{"formula": "low-density a-InGaZnO4 (ρ = 4.75 g/cm³)", "case": "Ga atom (bonded to 4 O at 1.77 to 2.00 Å), melt-quench model no. 3, without defects", "xc": "r2SCAN with semicore states", "remark": "such values missed their lab check; a learned potential made the glass", "⁷¹Ga C_Q [MHz]": 30.3}